Calculated properties

crystal  symmetry  system  theory  volume [Å³/atom]
MgO2Zn  C2/m, no. 12  -  rigid-ion Morse (force field)  12
wurtzite SiGe  P63mc  -1.2% uniaxial strain along [11-20]  PET-OMAD-S (machine-learned potential)  21